formula & space group & system & method & remark & energy of substitution [eV] \\
\hline
Hf$_2$CoCu$_3$Al$_2$ & P3m1, No. 156 & nickel atom occupying a copper lattice site (next to 3 Al, 3 Co, 1 Cu and 4 Hf), 1 in every 12 substituted & r2SCAN & - & -0.65 \\
TaSi2 & P3112 & Sb substituting for Ta, 1 in 9 & PET-OMAD-S (machine-learned potential) & - & 5.35 \\
ZnGeO3 & Pnma & Co substituting for Ge, 1 in 8 & vdW-DF2 & doubtful: it includes the strain energy of another functional's geometry & 1.35 \\
CaCu$_4$In & F-43m, No. 216 & zirconium atom occupying a calcium lattice site, 1 in every 4 substituted & r2SCAN+SOC & - & -0.33 \\
monoclinic Y$_2$O$_3$ & C2/m, No. 12 & tantalum atom occupying an yttrium lattice site (site 2 of 3), 1 in every 18 substituted & LDA & doubtful: it includes the strain energy of another functional's geometry & 5.08 \\
MoSi2-type Ti$_2$Pd & I4/mmm, No. 139 & manganese atom occupying a palladium lattice site, 1 in every 9 substituted & AM05 & doubtful: it includes the strain energy of another functional's geometry & 1.07 \\
H-phase Ti$_2$AlC & - & cadmium atom occupying a titanium lattice site, 1 in every 16 substituted & BEEF-vdW & - & 3.77 \\
ordered Ta$_{0.5}$Nb$_{0.5}$W & F-43m, No. 216 & titanium atom occupying a niobium lattice site, 1 in every 8 substituted & MACE-MPA-0 (machine-learned potential) & - & 0.09 \\
TaV2W3 & P4/mmm & Mo substituting for W (next to 8 V and 6 W), 1 in 12 & r2SCAN-L & doubtful: it includes the strain energy of another functional's geometry & -0.06 \\
two-layer pseudowollastonite (CaSiO3) & C2/c & Sn substituting for Si (site 1 of 2), 1 in 6 & HSE06 & - & 5.81 \\
Zr$_3$InN$_2$ & P6$_3$/mmc, No. 194 & sulfur atom occupying a nitrogen lattice site, 1 in every 12 substituted & GAM & doubtful: it includes the strain energy of another functional's geometry & 1.14 \\
Y$_4$InS$_2$ & P2$_1$/m, No. 11 & tin atom occupying an indium lattice site, 1 in every 4 substituted & AM05 & doubtful: it includes the strain energy of another functional's geometry & -0.63 \\